First-principles data

With r2SCAN+rVV10, we obtain for the reaction MoCl5 → MoCl4* + Cl* at a full inhibitor layer of (dimethylamino)trimethylsilane (bound by SiMe3(NMe2) → SiC4H12N* + CH3*; 0.9 per nm²) on Al$_{2}$O$_{3}$ (amorphous, bare surface) (1.11 nm² supercell) (remark: an unconfirmed saddle; one patch of a glass that a learned potential made) a Mo–O distance of the forming or breaking bond in the activated complex of 2.84 angstrom, a Cl–Al distance of the forming or breaking bond in the activated complex of 3.55 angstrom, a Mo–Cl distance of the forming or breaking bond in the activated complex of 2.31 angstrom and an O–Al distance of the forming or breaking bond in the activated complex of 1.71 angstrom. With r2SCAN+rVV10, we obtain for the reaction [C2H3O2]* + MoF6 → F* + [C2H3O2]MoF5* at a full inhibitor layer of acetic acid (bound by AcOH → C2H3O2* + ½ H2; 7.4 per nm²) on bare W(110) (1.48 nm² cell) a Mo–O distance of the forming or breaking bond in the activated complex of 2.20 angstrom, a Mo–F distance of the forming or breaking bond in the activated complex of 2.03 angstrom, a F–W distance of the forming or breaking bond in the activated complex of 2.85 angstrom and an O–W distance of the forming or breaking bond in the activated complex of 4.55 angstrom. With r2SCAN+rVV10, we obtain for the reaction [C5H7O2]* + MoCp2H2 → H* + [C5H7O2]MoH(C5H5)2 (MoCp2H2 = bis(cyclopentadienyl)dihydridomolybdenum) at a full inhibitor layer of acetylacetone (enol) (bound by Hacac + NH2* → C5H7O2* + NH3; 3.4 per nm²), less one molecule per cell, on a-Si$_{3}$N$_{4}$ with 4.3 NH$_{2}$/nm² and 4.3 NH/nm² (1.16 nm² supercell) (remark: a spectator ligand has slipped on or left its metal; an unconfirmed saddle; one patch of a glass that a learned potential made; the slab has a lower form) a Mo–O distance of the forming or breaking bond in the activated complex of 2.36 angstrom, a H–Si distance of the forming or breaking bond in the activated complex of 2.15 angstrom, a Mo–H distance of the forming or breaking bond in the activated complex of 1.77 angstrom and an O–Si distance of the forming or breaking bond in the activated complex of 1.83 angstrom. With r2SCAN+rVV10, we obtain for the reaction MoF6 → MoF5* + F* at a full inhibitor layer of butylphosphonic acid (bound by BuPO3H2 + OH* → PC4H10O3* + H2O; 3.4 per nm²), less one molecule per cell, on amorphous SiO$_{2}$ surface bearing 4.1 OH groups per nm² (1.45 nm² supercell) (remark: an unconfirmed saddle; one patch of a glass that a learned potential made; the slab has a lower form) a Mo–O distance of the forming or breaking bond in the activated complex of 2.30 angstrom, a F–Si distance of the forming or breaking bond in the activated complex of 2.15 angstrom, a Mo–F distance of the forming or breaking bond in the activated complex of 2.06 angstrom and an O–Si distance of the forming or breaking bond in the activated complex of 1.82 angstrom. Calculations on the reaction MoO2Cl2 → MoOCl2* + O* at a full inhibitor layer of butanethiol (bound by BuSH → C4H9S* + ½ H2; 5.7 per nm²) on bare Ru(0001) (1.57 nm² cell) with r2SCAN+rVV10 (remark: the inhibitors move aside, over an unknown barrier) yield a Mo–O distance of the forming or breaking bond in the activated complex of 2.34 angstrom, a Mo–Ru distance of the forming or breaking bond in the activated complex of 2.56 angstrom and an O–Ru distance of the forming or breaking bond in the activated complex of 2.06 angstrom.